formula & symmetry & case & functional & remark & ΔE_sub [eV] \\
\hline
AuTlSe & C2/m, #12 & P atom occupying a Se lattice site, on 1 of 12 sublattice sites & DFT-HSE06 & doubtful: it includes the strain energy of another functional's geometry & 1.76 \\
Ti5S4 & I4/m, #87 & Cl atom occupying a S lattice site, on 1 of 12 sublattice sites & DFT-r2SCAN & - & 1.23 \\